DFT (r2SCAN) predicts that La-doped wurtzite GaN with La on 16.7% of cation sites ((0001)-oriented film at 0% biaxial strain, single Ga40La8N48 special quasirandom structure, lowest unconstrained polarization-switching path found for 48 formula units) (remark: not checked against measurements) has a switching barrier Eb of 61.6 meV per formula unit.